Simulation summary

Calculations on the reaction Mo((CH3)3CN)2(N(CH3)2)2* → Mo((CH3)3CN)2(CH3NCH2)(N(CH3)2)* + H* on Si-terminated tetragonal MoSi2(112) precovered with 3.6 I per nm² (1.65 nm² cell) with harmonic transition-state theory on rev-vdW-DF2 (remark: this method missed its lab check on clean surfaces' barriers; may be too fast, as any rise to the separated fragments isn't counted) yield a log10(k_1/s⁻¹), forward step, T = 200 °C of -2.6, a log10(k_1/s⁻¹), forward step, T = 300 °C of 0.2 and a log10(k_1/s⁻¹), forward step, T = 400 °C of 2.1. With harmonic transition-state theory on optB88-vdW//rev-vdW-DF2, we obtain for the reaction Ni(Me-amd)2* → Ni(CH3NC(CH3)NCH2)(Me-amd)* + H* on Ni/Si-terminated NiSi(111) precovered with 3.9 I per nm² (1.54 nm² cell, Me-amd: N,N'-dimethylacetamidinate) (remark: the same calculation in rev-vdW-DF2 missed its lab check on clean surfaces' barriers; the surface itself rearranges; the layer rearranges into a higher form than its reference, and a lower one may exist; an adsorbed state may be short-lived; it may split as it lands; the barrier may be far too high, as the path may not begin at the reactant's lowest pose; may be too fast, as any rise to the separated fragments isn't counted) a log10(k_1/s⁻¹), forward step, T = 200 °C of -1.2, a log10(k_1/s⁻¹), forward step, T = 300 °C of 1.1 and a log10(k_1/s⁻¹), forward step, T = 400 °C of 2.8. With harmonic transition-state theory on rev-vdW-DF2, we obtain for the reaction Ir(cod)(Cp)* → Ir(cod)* + (Cp)* on Ir(211) precovered with 7.7 O per nm² (1.82 nm² cell, cod: 1,5-cyclooctadiene) (remark: this method missed its lab check on clean surfaces' barriers; DFT didn't follow the whole path; may be too fast, as any rise to the separated fragments isn't counted) a log10(k_1/s⁻¹), forward step, T = 200 °C of 2.3, a log10(k_1/s⁻¹), forward step, T = 300 °C of 4.1 and a log10(k_1/s⁻¹), forward step, T = 400 °C of 5.4. Calculations on SiH3Cl* → SiH2Cl* + H* on Si-terminated CoSi2(111) with 3.4 EtCp nm⁻² preadsorbed (1.49 nm² cell) with harmonic transition-state theory on RPBE//rev-vdW-DF2 (remark: the layer has a lower arrangement that the search missed; DFT didn't follow the whole path; the reactant is unbound in this method, so this means little) yield a log10(k_1/s⁻¹), forward step, T = 200 °C of -9.6, a log10(k_1/s⁻¹), forward step, T = 300 °C of -6.0 and a log10(k_1/s⁻¹), forward step, T = 400 °C of -3.5. Calculations on the elementary step CH3CH2CH2* → CH3CH2CH* + H* on the Al/Cu-terminated θ-CuAl2(101) surface with harmonic transition-state theory on r2SCAN+rVV10//rev-vdW-DF2 (remark: the same calculation in rev-vdW-DF2 missed its lab check on barriers) yield a log10(k_1/s⁻¹), forward step, T = 200 °C of 0.8, a log10(k_1/s⁻¹), forward step, T = 300 °C of 2.9, a log10(k_1/s⁻¹), forward step, T = 400 °C of 4.4 and a log10 of the reverse rate constant in s⁻¹ at 300 °C, per site at unit coverages of 6.4. With harmonic transition-state theory on optB88-vdW//rev-vdW-DF2, we obtain for the reaction Rh(hfac)(CO)2* → Rh(CO)2* + hfac* on Rh(211) precovered with 5.6 CH3 per nm² (1.78 nm² cell, hfac: hexafluoroacetylacetonate) (remark: the same calculation in rev-vdW-DF2 missed its lab check on clean surfaces' barriers; a lower path may have been missed; only an estimate, as no saddle converged; may be too fast, as any rise to the separated fragments isn't counted; DFT didn't follow the whole path) a log10(k_1/s⁻¹), forward step, T = 200 °C of 3.2, a log10(k_1/s⁻¹), forward step, T = 300 °C of 4.7, a log10(k_1/s⁻¹), forward step, T = 400 °C of 5.8 and a decadic logarithm of the reactive sticking coefficient at 300 °C in the absence of blocking by the layer of 0.0. Calculations on the reaction Ta((CH3)3CN)(HN(CH3)2)(N(CH3)2)2(NH2)* → Ta((CH3)3CN)(N(CH3)2)2(NH2)* + HN(CH3)2* on N-terminated ε-TaN(10-11) with harmonic transition-state theory on rev-vdW-DF2 (remark: this method missed its lab check on barriers; the barrier may be too low, as DFT didn't follow the whole path) yield a log10(k_1/s⁻¹), forward step, T = 200 °C of 12.6, a log10(k_1/s⁻¹), forward step, T = 300 °C of 12.6, a log10(k_1/s⁻¹), forward step, T = 400 °C of 12.6 and a log10 of the reverse rate constant in s⁻¹ at 300 °C, per site at unit coverages of -7.5. With harmonic transition-state theory on RPBE//rev-vdW-DF2, we obtain for the surface reaction CHC(a) → C2(a) + H(a) on the Si termination of NbSi2(10-12) in the presence of 11.7 preadsorbed Si atoms per nm² (1.53 nm² cell) (remark: the surface itself rearranges; the layer has a lower arrangement that the search missed; the barrier may be too high, as the path starts above the reactants' lowest state; a lower path, on which other bonds change too, may exist) a log10(k_1/s⁻¹), forward step, T = 200 °C of -4.5, a log10(k_1/s⁻¹), forward step, T = 300 °C of -1.3 and a log10(k_1/s⁻¹), forward step, T = 400 °C of 1.0.